We ran DFT-r2SCAN on V2Zr2C3N (No. 166) and found that its heat of formation is -0.8 eV per atom.

We ran DFT (LDA) on Pb2Rb3CsSb4 (No. 38) (remark: doubtful) and found that its DOS within ~0.2 eV of EF is 0.823 states/eV per atom.

We ran DFT-HSE06 on Bi4Cu2Ag (No. 166) and found that its calculated band gap is 0.0 eV.

We ran DFT-PBEsol on LiAu5 (P2/m) (on the lattice of CuAu5) and found that its calculated band gap is 0.0 eV.